[rev-vdW-DF2] IrSe2 (space group R-3m): mean Fermi speed = 3.000 10⁵ m/s
[vdW-DF] PtCu3 (space group Pm-3m), +2% equibiaxial strain in (110), other strain components zero (remark: doubtful): mean Fermi speed = 6.010 10⁵ m/s
[r2SCAN meta-GGA] CeN (space group Fm-3m), +1% biaxial strain in the (111) plane: mean Fermi speed = 2.233 10⁵ m/s, ΔE vs. the undeformed cell = 2.426 meV/atom, average in-plane stress (σ_xx + σ_yy)/2 (tensile > 0) = 2.772 GPa
[rMGGAC] MoIr2 (space group P6/mmm), at the lattice parameters of MoNi2 (remark: doubtful): mean Fermi speed = 6.764 10⁵ m/s
[vdW-DF3-opt2] L12 Pt3Ag (space group Pm-3m), +1% uniaxial strain along [110]: mean Fermi speed = 4.201 10⁵ m/s, ΔE vs. the undeformed cell = 0.794 meV/atom, uniaxial normal stress (compression negative) = 1.618 GPa
[vdW-DF-cx] CrS (space group P63/mmc), at the lattice parameters of CrSe (remark: doubtful): mean Fermi speed = 2.827 10⁵ m/s
[DFT (PBEsol)] LaGe (space group F-43m) (remark: doubtful): mean Fermi speed = 3.878 10⁵ m/s
[AM05+SOC] AuSnSb (space group F-43m): mean Fermi speed = 6.475 10⁵ m/s